Relaxed structures from a DFT study of these cases:
- a regular Si-Si bond with added 2 Cl near the interface of SiO2 on Si(001) (model 2)
- a regular Si-Si bond near the interface of SiO2 on Si(001) (model 2)

They can include metastable forms and reference structures, such as a clean host or a free molecule. Learned potentials proposed many of the starting structures, and made any amorphous part.

A periodic cell (Cl2H6O84Si167, charge +2), relaxed in r2SCAN:
259
Lattice="12.1738 0 0 0 12.1738 0 0.0833 -0.0539 29.9199" pbc="T T T"
H 12.15 8.179 0.062
Si 9.081 6.947 0.19
Si 7.034 10.745 0.527
Si 4.115 5.24 0.659
O 7.866 7.931 0.653
Si 0.938 0.401 0.818
O 8.616 5.573 0.915
H 3.533 1.228 1.114
Si 10.068 3.002 1.086
O 3.859 6.789 1.052
Si 11.174 7.752 1.079
O 2.048 11.417 1.148
Si 4.919 1.757 1.21
Si 0.03 4.09 1.22
Si 10.913 11.64 1.256
Si 7.321 8.839 1.921
O 2.984 9.092 1.89
Si 6.151 0.048 2.201
Si 8.736 4.589 2.216
Si 1.135 2.327 2.297
Si 4.739 3.753 2.365
Si 3.541 7.64 2.405
Si 9.921 1.145 2.479
Si 12.054 6.064 2.456
Si 10.995 9.648 2.456
Si 2.515 10.557 2.453
Si 6.74 4.269 3.522
Si 5.592 7.994 3.491
Si 7.928 0.657 3.626
Si 9.032 9.185 3.61
Si 4.359 11.492 3.606
Si 2.958 2.998 3.671
Si 1.793 6.669 3.696
Si 10.271 5.455 3.811
Si 0.632 10.219 3.823
Si 11.646 1.808 3.871
Si 6.129 6.123 4.882
Si 3.675 1.156 4.966
Si 7.304 2.475 4.978
Si 2.389 4.83 5.038
Si 9.636 7.347 5.031
Si 4.938 9.704 5.002
Si 8.488 10.99 5.006
Si 10.965 3.652 5.148
Si 0.043 12.102 5.123
Si 1.218 8.423 5.157
Si 5.483 1.825 6.339
Si 4.287 5.478 6.287
Si 1.892 0.559 6.408
Si 9.104 3.03 6.415
Si 7.855 6.699 6.391
Si 11.495 7.884 6.42
Si 3.099 9.089 6.387
Si 6.702 10.352 6.391
Si 10.328 11.54 6.394
Si 0.613 4.266 6.472
Si 6.088 0.003 7.724
Si 4.873 3.661 7.695
Si 3.67 7.264 7.725
Si 9.729 1.194 7.755
Si 1.244 2.394 7.757
Si 8.49 4.868 7.752
Si 12.136 6.084 7.802
Si 7.277 8.526 7.756
Si 10.933 9.729 7.765
Si 2.478 10.912 7.759
Si 7.91 0.577 9.102
Si 11.579 1.775 9.107
Si 3.06 3.047 9.096
Si 6.673 4.246 9.111
Si 10.312 5.451 9.137
Si 1.823 6.712 9.105
Si 5.453 7.908 9.106
Si 9.108 9.118 9.109
Si 0.615 10.332 9.098
Si 4.286 11.566 9.107
Si 7.26 2.383 10.449
Si 2.424 4.877 10.448
Si 3.667 1.216 10.458
Si 10.94 3.595 10.454
Si 6.068 6.092 10.459
Si 9.715 7.307 10.463
Si 1.212 8.533 10.486
Si 4.868 9.742 10.466
Si 8.525 10.943 10.484
Si 12.2 12.133 10.498
Si 1.866 0.608 11.844
Si 9.106 2.937 11.782
Si 0.587 4.253 11.797
Si 4.245 5.479 11.818
Si 7.892 6.727 11.811
Si 11.527 7.928 11.83
Si 3.03 9.194 11.834
Si 6.692 10.35 11.822
Si 5.46 1.789 11.865
Si 10.382 11.483 11.864
Si 8.429 4.794 13.021
Si 12.073 6.069 13.132
Si 3.645 7.349 13.124
Si 9.691 1.119 13.188
Si 1.255 2.463 13.154
Si 4.836 3.642 13.184
Si 7.337 8.576 13.198
Si 6.036 12.111 13.234
Si 10.983 9.686 13.32
Si 2.482 10.998 13.281
Si 10.185 5.412 14.426
Si 1.755 6.719 14.394
Si 11.606 1.784 14.456
Si 6.702 4.223 14.489
Si 5.484 7.946 14.477
Si 7.883 0.448 14.574
Si 3.041 3.054 14.591
Si 9.119 9.143 14.706
Si 0.654 10.416 14.659
Si 4.294 11.516 14.743
Si 10.601 3.48 15.644
Si 7.411 2.382 15.771
Si 2.511 5.04 15.78
Si 6.219 6.139 15.755
Si 9.18 7.042 15.806
Si 1.582 8.558 15.824
Si 12.146 0.114 16.003
Si 3.699 1.271 16.006
Si 4.959 9.597 16.099
Si 8.493 10.939 16.172
O 7.697 6.61 16.409
Si 4.242 6.024 17.068
Si 5.638 1.997 17.224
Si 10.122 0.147 17.282
Si 1.808 0.776 17.325
Si 9.281 2.449 17.261
Cl 12.117 8.463 17.334
O 11.591 5.441 17.35
Si 3.421 8.278 17.354
Si 0.946 4.79 17.537
Si 10.698 6.781 17.544
Si 6.755 9.987 17.581
O 5.508 3.407 18.03
H 2.139 11.792 18.193
O 6.144 0.91 18.309
Si 1.533 2.779 18.558
O 8.996 3.265 18.657
Si 4.327 4.323 18.671
O 3.072 3.292 18.822
O 3.083 8.623 18.922
O 10.269 7.127 19.044
O 10.19 9.819 18.991
Si 6.01 11.65 19.041
Cl 1.545 5.912 19.181
Si 10.557 11.372 19.375
O 6.196 7.042 19.514
Si 6.885 8.532 19.557
O 4.494 11.517 19.596
O 0.72 2.718 19.941
Si 9.931 8.495 19.893
O 12.098 11.552 19.871
O 4.771 4.868 20.119
O 8.365 8.425 20.248
Si 8.922 3.085 20.285
O 7.034 11.596 20.295
Si 2.988 8.393 20.548
H 6.035 9.29 20.495
O 8.045 1.783 20.621
O 9.629 11.841 20.614
Si 5.316 6.285 20.684
O 2.299 0.016 20.833
O 10.424 2.83 20.797
O 8.252 4.365 21.01
O 4.035 7.234 21.021
O 1.461 8.099 21
Si 3.681 11.344 20.991
Si 8.182 0.241 21.08
O 10.966 8.621 21.098
O 3.395 9.78 21.242
Si 0.736 12.002 21.223
Si 11.954 2.639 21.251
O 0.07 1.167 21.846
O 11.852 6.335 21.785
Si 0.067 7.9 21.81
O 6.287 5.896 21.922
O 4.581 11.851 22.217
O 0.12 3.774 22.322
Si 7.328 4.703 22.325
O 0.684 10.847 22.32
H 8.039 0.083 22.525
O 6.57 3.336 22.76
Si 12.048 5.237 22.953
O 0.121 8.557 23.292
O 8.233 5.176 23.582
Si 12.232 10.15 23.629
O 1.184 5.722 23.733
Si 4.596 0.024 23.798
O 10.726 10.716 23.801
O 4.928 1.593 23.881
O 10.802 5.296 23.957
Si 6.128 2.618 24.152
O 3.138 11.863 24.408
Si 9.436 4.764 24.601
O 5.725 11.383 24.597
O 9.575 3.15 24.705
O 7.362 1.81 24.835
O 8.22 10.636 24.783
O 5.588 6.369 24.95
O 6.333 8.876 24.948
O 0.967 10.47 24.928
O 3.262 5.137 25.028
Si 9.743 11.076 25.043
O 5.586 3.768 25.132
O 9.704 0.52 25.235
Si 1.682 5.352 25.212
Si 6.735 10.386 25.346
Si 8.869 1.894 25.442
Si 4.772 5.094 25.52
Si 2.405 10.949 25.518
O 0.976 3.941 25.624
Si 6.062 7.6 25.883
O 3.334 9.681 25.895
O 9.227 5.432 26.061
O 1.322 6.585 26.203
O 10.326 10.156 26.235
O 2.924 2.425 26.578
O 7.408 7.227 26.695
O 0.461 1.519 26.82
Si 1.385 2.874 26.782
O 2.184 11.738 26.906
O 8.804 2.228 27.018
O 4.898 7.91 26.96
O 6.666 10.541 26.975
O 4.756 5.177 27.135
H 3.634 2.637 27.193
Si 8.303 6.011 27.261
Si 3.751 8.979 27.305
O 12.037 8.471 27.493
Si 1.115 7.404 27.59
Si 11.151 9.844 27.578
Si 0.922 0.204 27.68
O 7.333 4.808 27.771
O 2.447 8.269 27.942
O 12.035 11.174 27.867
O 5.451 2.921 28.08
O 1.142 3.658 28.16
Si 5.797 4.512 28.161
O 5.501 0.294 28.264
O 4.419 10.051 28.335
Si 5.83 10.868 28.353
O 9.302 0.136 28.483
Si 8.895 1.705 28.528
O 9.178 6.589 28.505
O 0.929 6.255 28.736
O 10.024 9.764 28.769
Si 5.877 1.672 29.033
O 1.281 0.734 29.173
O 7.473 1.799 29.288
Si 1.323 4.766 29.297
O 9.893 2.629 29.401
O 5.514 5.118 29.625
Si 9.405 11.079 29.572
O 2.896 4.698 29.746

A periodic cell (Cl2H6O84Si167, charge +2), relaxed in r2SCAN:
259
Lattice="12.1738 0 0 0 12.1738 0 0.0833 -0.0539 29.9199" pbc="T T T"
H 12.134 8.167 0.068
Si 9.071 6.924 0.179
Si 7.025 10.735 0.514
Si 4.11 5.215 0.642
O 7.855 7.903 0.652
Si 0.93 0.393 0.815
O 8.611 5.544 0.899
H 3.525 1.208 1.072
Si 10.077 2.985 1.087
O 3.823 6.756 1.054
Si 11.156 7.729 1.078
O 2.024 11.392 1.147
Si 4.909 1.738 1.184
Si 0.039 4.073 1.211
Si 10.899 11.626 1.245
Si 7.303 8.822 1.901
O 2.952 9.058 1.9
Si 6.134 0.027 2.188
Si 8.726 4.562 2.203
Si 1.128 2.306 2.302
Si 4.727 3.724 2.351
Si 3.518 7.608 2.404
Si 10.963 9.625 2.444
Si 2.491 10.53 2.449
Si 9.903 1.118 2.477
Si 12.04 6.037 2.453
Si 6.726 4.234 3.512
Si 5.577 7.959 3.495
Si 7.908 0.631 3.626
Si 9.003 9.155 3.615
Si 4.346 11.463 3.602
Si 2.955 2.966 3.67
Si 1.766 6.626 3.708
Si 10.255 5.42 3.808
Si 0.598 10.189 3.824
Si 11.631 1.783 3.867
Si 6.108 6.079 4.877
Si 3.663 1.118 4.968
Si 7.286 2.442 4.98
Si 2.376 4.785 5.045
Si 9.609 7.307 5.021
Si 4.913 9.666 4.994
Si 8.458 10.957 5.004
Si 1.192 8.384 5.149
Si 0.018 12.065 5.121
Si 10.949 3.618 5.152
Si 5.469 1.789 6.345
Si 4.264 5.436 6.3
Si 1.875 0.523 6.404
Si 9.084 2.994 6.418
Si 7.821 6.659 6.395
Si 11.456 7.845 6.42
Si 3.068 9.048 6.387
Si 6.675 10.319 6.396
Si 10.304 11.505 6.394
Si 0.591 4.223 6.48
Si 4.849 3.612 7.708
Si 3.642 7.22 7.731
Si 6.067 12.136 7.733
Si 9.715 1.152 7.757
Si 1.222 2.342 7.764
Si 8.475 4.831 7.753
Si 12.113 6.045 7.798
Si 7.241 8.48 7.753
Si 10.891 9.68 7.76
Si 2.444 10.858 7.756
Si 7.904 0.526 9.102
Si 11.559 1.732 9.123
Si 3.03 2.99 9.107
Si 6.649 4.208 9.112
Si 10.282 5.418 9.147
Si 1.781 6.68 9.107
Si 5.414 7.874 9.121
Si 9.064 9.067 9.114
Si 0.571 10.297 9.088
Si 4.26 11.513 9.101
Si 7.265 2.34 10.429
Si 2.382 4.828 10.435
Si 3.622 1.129 10.462
Si 10.928 3.561 10.461
Si 6.054 6.056 10.459
Si 9.692 7.266 10.484
Si 1.146 8.496 10.481
Si 4.835 9.698 10.497
Si 8.497 10.877 10.49
Si 12.155 12.068 10.515
Si 5.459 1.705 11.804
Si 9.087 2.906 11.79
Si 0.557 4.233 11.819
Si 4.198 5.447 11.781
Si 7.857 6.686 11.835
Si 2.943 9.19 11.814
Si 1.825 0.517 11.872
Si 11.489 7.896 11.866
Si 6.68 10.293 11.856
Si 10.335 11.404 11.882
Si 8.454 4.773 13.05
Si 1.225 2.396 13.127
Si 4.846 3.567 13.06
Si 3.526 7.315 13.056
Si 9.681 1.058 13.165
Si 12.039 6.045 13.184
Si 6.023 12.073 13.245
Si 7.333 8.513 13.259
Si 10.941 9.628 13.393
Si 2.396 10.899 13.373
Si 11.563 1.701 14.396
Si 6.641 4.173 14.411
Si 1.718 6.733 14.435
Si 5.33 7.971 14.355
Si 3.081 2.974 14.47
Si 10.181 5.341 14.494
Si 7.868 0.462 14.582
Si 4.269 11.475 14.742
Si 9.125 9.064 14.833
Si 0.577 10.293 14.824
Si 2.544 4.926 15.623
Si 5.976 6.101 15.553
Si 10.895 3.471 15.715
Si 7.395 2.421 15.778
Si 9.024 6.85 15.916
Si 12.144 0.111 16.006
Si 3.689 1.249 15.971
O 7.399 6.804 15.989
Si 1.377 8.393 16.102
Si 4.965 9.564 16.075
Si 8.514 10.958 16.183
Si 0.573 4.358 16.77
O 11.956 5.8 17.019
Si 4.128 6.009 17.017
Si 10.112 0.261 17.24
Si 5.618 1.984 17.184
Si 9.302 2.519 17.187
Si 1.794 0.882 17.318
Si 3.412 8.308 17.334
Si 6.796 9.945 17.538
Cl 9.214 5.968 17.786
Si 0.266 7.141 17.77
O 5.393 3.338 18.053
O 6.225 0.88 18.2
H 2.176 11.941 18.222
Si 1.468 2.986 18.447
O 11.261 7.787 18.62
O 9.062 3.136 18.693
Si 4.295 4.366 18.659
O 2.95 3.488 18.919
O 3.2 8.719 18.919
O 10.327 10.143 18.919
Si 6.109 11.643 18.978
Cl 1.544 6.189 19.13
Si 7.25 8.454 19.443
Si 10.651 11.665 19.37
O 6.362 7.073 19.468
Si 10.361 8.695 19.606
O 4.619 11.587 19.603
O 0.49 2.957 19.729
O 8.839 8.178 19.742
O 12.2 11.834 19.85
O 4.843 4.961 20.053
O 7.198 11.6 20.176
Si 8.92 3.077 20.312
Si 3.123 8.487 20.543
Si 5.432 6.36 20.619
H 6.728 9.229 20.587
O 7.982 1.835 20.722
O 9.746 12.055 20.656
O 2.437 0.095 20.835
O 10.375 2.838 20.957
O 8.252 4.403 20.964
O 4.173 7.324 20.976
O 11.152 8.848 20.991
Si 3.813 11.423 20.995
Si 8.228 0.28 21.077
O 1.611 8.247 21.069
Si 0.864 0.023 21.206
Si 11.965 2.81 21.176
O 3.564 9.857 21.253
O 0.309 1.417 21.803
O 11.883 6.545 21.794
Si 0.171 8.089 21.788
O 6.352 5.968 21.895
O 0.176 3.992 22.179
O 4.698 11.935 22.235
Si 7.359 4.752 22.289
O 0.717 11.058 22.316
H 8.027 0.007 22.499
O 6.558 3.417 22.75
Si 12.076 5.397 22.905
O 0.177 8.735 23.274
O 8.272 5.194 23.556
Si 0.093 10.322 23.599
O 1.205 5.822 23.738
Si 4.657 0.094 23.814
O 10.746 10.843 23.779
O 4.96 1.664 23.926
O 10.833 5.373 23.921
Si 6.164 2.695 24.146
O 3.193 11.923 24.41
Si 9.481 4.818 24.573
O 5.766 11.454 24.645
O 9.651 3.211 24.733
O 7.416 1.895 24.806
O 8.257 10.682 24.795
O 5.587 6.423 24.939
O 6.359 8.926 24.937
O 0.975 10.625 24.924
O 3.277 5.152 25.022
Si 9.776 11.143 25.037
O 5.634 3.83 25.155
Si 1.696 5.382 25.195
O 9.728 0.578 25.27
Si 8.908 1.962 25.441
Si 6.773 10.429 25.351
Si 4.787 5.141 25.513
Si 2.433 11.029 25.512
O 0.989 3.961 25.583
Si 6.074 7.65 25.867
O 3.317 9.725 25.884
O 9.245 5.49 26.034
O 1.345 6.583 26.23
O 10.377 10.197 26.206
O 2.915 2.45 26.611
O 7.411 7.266 26.691
O 0.464 1.543 26.816
Si 1.375 2.908 26.76
O 4.907 7.964 26.942
O 2.225 11.794 26.92
O 8.807 2.275 27.025
O 6.705 10.546 26.987
O 4.763 5.223 27.134
H 3.631 2.728 27.191
Si 8.312 6.044 27.233
Si 3.751 9.022 27.285
O 12.058 8.489 27.495
Si 1.137 7.424 27.598
Si 11.18 9.869 27.555
Si 0.941 0.234 27.677
O 7.342 4.842 27.754
O 2.464 8.298 27.942
O 12.067 11.192 27.872
O 5.464 2.95 28.07
O 1.088 3.71 28.123
Si 5.808 4.543 28.145
O 5.537 0.318 28.241
O 4.421 10.094 28.319
Si 5.841 10.889 28.335
O 9.285 0.147 28.474
Si 8.897 1.724 28.52
O 9.182 6.599 28.495
O 10.034 9.78 28.735
O 0.957 6.291 28.768
Si 5.891 1.698 29.014
O 1.277 0.758 29.183
O 7.483 1.834 29.295
Si 1.323 4.779 29.283
O 9.918 2.615 29.404
Si 9.401 11.078 29.543
O 5.519 5.126 29.623
O 2.9 4.664 29.719

A periodic cell (Cl2H6O84Si167, charge +2), relaxed in r2SCAN:
259
Lattice="12.1738 0 0 0 12.1738 0 0.0833 -0.0539 29.9199" pbc="T T T"
H 12.133 8.176 0.058
Si 9.073 6.952 0.194
Si 7.029 10.747 0.522
Si 4.101 5.236 0.646
O 7.852 7.93 0.651
Si 0.924 0.406 0.814
O 8.607 5.574 0.911
O 3.825 6.78 1.044
H 3.517 1.222 1.097
Si 10.067 3.007 1.101
Si 11.162 7.755 1.082
O 2.031 11.417 1.139
Si 4.901 1.755 1.201
Si 0.028 4.099 1.216
Si 10.9 11.643 1.252
Si 7.306 8.839 1.918
O 2.964 9.087 1.881
Si 6.138 0.048 2.193
Si 8.722 4.589 2.213
Si 1.12 2.328 2.295
Si 4.72 3.749 2.356
Si 3.519 7.636 2.398
Si 2.499 10.554 2.443
Si 9.909 1.143 2.483
Si 12.04 6.065 2.459
Si 10.98 9.652 2.455
Si 6.722 4.261 3.514
Si 5.573 7.986 3.483
Si 7.911 0.653 3.625
Si 9.016 9.18 3.606
Si 4.344 11.487 3.595
Si 2.943 2.994 3.667
Si 1.778 6.665 3.695
Si 10.255 5.451 3.81
Si 0.62 10.214 3.819
Si 11.635 1.803 3.872
Si 6.105 6.109 4.874
Si 3.656 1.149 4.956
Si 7.285 2.467 4.977
Si 2.369 4.824 5.036
Si 9.614 7.34 5.029
Si 4.921 9.699 4.993
Si 8.47 10.983 5.003
Si 10.947 3.645 5.147
Si 0.031 12.094 5.122
Si 1.201 8.417 5.154
Si 5.458 1.816 6.331
Si 4.266 5.463 6.289
Si 1.878 0.549 6.406
Si 9.086 3.02 6.414
Si 7.829 6.681 6.383
Si 11.477 7.872 6.413
Si 3.085 9.077 6.379
Si 6.683 10.341 6.388
Si 10.311 11.53 6.388
Si 0.595 4.258 6.47
Si 6.061 -0.004 7.716
Si 4.846 3.642 7.699
Si 3.654 7.254 7.722
Si 7.244 8.502 7.746
Si 9.713 1.18 7.752
Si 1.226 2.385 7.753
Si 8.468 4.855 7.753
Si 12.114 6.074 7.799
Si 10.908 9.712 7.756
Si 2.462 10.894 7.752
Si 7.88 0.576 9.086
Si 11.563 1.77 9.105
Si 3.033 3.021 9.107
Si 6.648 4.23 9.107
Si 10.294 5.436 9.137
Si 1.806 6.701 9.095
Si 5.432 7.889 9.118
Si 9.078 9.086 9.089
Si 0.593 10.316 9.084
Si 4.266 11.539 9.104
Si 2.41 4.87 10.439
Si 8.457 10.908 10.429
Si 3.637 1.169 10.465
Si 7.245 2.379 10.454
Si 10.927 3.587 10.462
Si 6.056 6.071 10.467
Si 9.701 7.291 10.466
Si 1.188 8.52 10.477
Si 4.829 9.716 10.485
Si 12.171 12.113 10.48
Si 5.446 1.738 11.846
Si 9.088 2.945 11.793
Si 0.586 4.255 11.791
Si 4.231 5.453 11.816
Si 7.888 6.695 11.822
Si 11.52 7.911 11.83
Si 6.66 10.332 11.83
Si 10.286 11.493 11.765
Si 1.829 0.548 11.861
Si 2.989 9.153 11.855
Si 9.635 1.08 13.14
Si 1.248 2.437 13.122
Si 4.847 3.595 13.144
Si 8.468 4.814 13.09
Si 3.63 7.313 13.14
Si 12.082 6.072 13.162
Si 7.293 8.53 13.205
Si 10.87 9.719 13.216
Si 5.999 12.075 13.259
Si 2.447 10.92 13.354
Si 11.508 1.832 14.295
Si 1.8 6.614 14.415
Si 3.082 2.947 14.534
Si 6.693 4.187 14.468
Si 10.274 5.377 14.511
Si 5.451 7.901 14.502
Si 0.389 10.702 14.524
Si 7.836 0.473 14.584
Si 9.073 9.252 14.694
Si 4.274 11.444 14.799
Si 9.072 7.078 15.541
Si 10.877 3.485 15.729
Si 6.178 6.07 15.739
Si 7.378 2.405 15.81
Si 2.516 4.866 15.755
Si 12.075 0.327 15.945
Si 3.698 1.215 16.022
Si 4.95 9.51 16.154
Si 8.452 10.995 16.205
O 7.711 6.613 16.299
Cl 0.259 9.434 16.411
Si 1.546 7.676 16.462
Si 0.585 4.105 16.915
Si 4.253 5.875 17.116
Si 5.637 1.924 17.239
Si 9.288 2.543 17.188
Si 10.089 0.258 17.255
Si 1.81 0.695 17.323
Si 3.542 8.14 17.512
O 11.784 5.29 17.6
Si 6.794 9.881 17.603
H 2.082 11.59 18.03
Si 0.308 6.627 18.149
O 6.202 0.742 18.187
O 5.51 3.238 18.198
Si 1.564 2.719 18.523
O 9.088 3.32 18.628
O 11.33 7.574 18.706
Si 4.352 4.229 18.754
O 3.049 3.271 18.93
O 10.309 9.972 18.892
Si 6.052 11.557 19.043
O 3.22 8.572 19.061
Si 10.603 11.512 19.344
Si 7.29 8.327 19.446
Cl 1.618 5.847 19.533
O 6.284 7.03 19.531
O 8.871 7.89 19.553
Si 10.363 8.521 19.591
O 4.533 11.475 19.599
O 0.613 2.771 19.82
O 12.134 11.706 19.858
Si 8.946 3.094 20.238
O 4.799 4.892 20.155
O 7.051 11.588 20.313
O 8.011 1.808 20.49
H 6.977 9.135 20.641
O 9.646 11.905 20.586
Si 5.4 6.293 20.716
Si 3.094 8.399 20.686
O 2.357 0.012 20.814
O 10.396 2.76 20.852
Si 8.191 0.298 21.038
O 8.299 4.369 20.993
O 11.077 8.736 21.01
Si 3.744 11.36 21.013
O 4.155 7.25 21.142
O 1.557 8.17 21.146
Si 11.961 2.693 21.204
Si 0.792 12.081 21.219
O 3.515 9.8 21.343
O 11.82 6.456 21.827
Si 0.099 8.005 21.846
O 0.204 1.274 21.854
O 6.374 5.897 21.94
O 0.131 3.89 22.205
O 4.628 11.942 22.217
Si 7.401 4.692 22.324
O 0.688 10.92 22.308
H 8.07 0.208 22.491
O 6.634 3.331 22.759
Si 12.064 5.306 22.933
O 0.077 8.658 23.325
O 8.3 5.17 23.58
Si 12.229 10.255 23.631
O 1.219 5.756 23.707
Si 4.622 0.077 23.805
O 10.731 10.834 23.796
O 4.95 1.644 23.917
O 10.857 5.301 23.984
Si 6.169 2.65 24.162
O 3.16 11.909 24.404
Si 9.486 4.777 24.621
O 5.737 11.42 24.603
O 9.621 3.166 24.748
O 8.233 10.686 24.779
O 7.391 1.837 24.856
O 5.6 6.412 24.938
O 6.359 8.911 24.938
O 0.972 10.563 24.925
O 3.287 5.156 25.011
O 5.638 3.822 25.121
Si 9.753 11.121 25.057
Si 1.706 5.37 25.188
O 9.719 0.551 25.311
Si 6.751 10.422 25.344
Si 8.887 1.927 25.482
Si 4.796 5.13 25.508
Si 2.422 11.002 25.515
O 1.003 3.953 25.589
Si 6.081 7.637 25.873
O 3.331 9.715 25.879
O 9.251 5.461 26.069
O 1.336 6.591 26.193
O 10.343 10.155 26.209
O 2.932 2.458 26.603
O 7.423 7.254 26.688
O 0.472 1.538 26.803
Si 1.387 2.899 26.769
O 4.912 7.95 26.944
O 2.209 11.775 26.915
O 6.681 10.561 26.974
O 8.79 2.274 27.052
O 4.77 5.205 27.124
H 3.634 2.687 27.222
Si 8.315 6.038 27.26
Si 3.756 9.01 27.286
O 12.051 8.485 27.483
Si 1.129 7.418 27.577
Si 11.162 9.857 27.561
Si 0.928 0.227 27.672
O 7.341 4.84 27.772
O 12.043 11.192 27.842
O 2.459 8.286 27.922
O 5.467 2.944 28.076
O 1.099 3.692 28.134
Si 5.806 4.537 28.156
O 5.52 0.317 28.253
O 4.419 10.083 28.319
Si 5.836 10.889 28.345
O 9.286 0.15 28.483
Si 8.889 1.722 28.549
O 9.184 6.611 28.508
O 0.944 6.279 28.734
O 10.03 9.782 28.749
Si 5.88 1.693 29.033
O 1.264 0.754 29.172
O 7.472 1.821 29.319
Si 1.315 4.779 29.285
O 9.903 2.63 29.418
O 5.508 5.133 29.622
Si 9.402 11.085 29.561
O 2.893 4.683 29.719
